Ni3Pt2Co2 (C2/m), under uniaxial strain of +2.4% in the [010] direction by HSE06 (remark: doubtful: it relaxed to a cell whose proportions differ from the given one's by over 8%) → magnetization M 1.08 Bohr magnetons per atom
CuZnS2O8 (C2/m) by r²SCAN → magnetization M 0.08 Bohr magnetons per atom
Cu2Ag2Co (I4/mmm), (001) biaxial strain, ε = +2% by mTASK → magnetization M 0.38 Bohr magnetons per atom
USSe (Pnma), under uniaxial strain of +0.5% in the [100] direction by HSE06 → magnetization M 0.67 Bohr magnetons per atom; vs observed: unstrained USSe (PbCl2 type, Pnma): saturation moment per atom 0.333 μB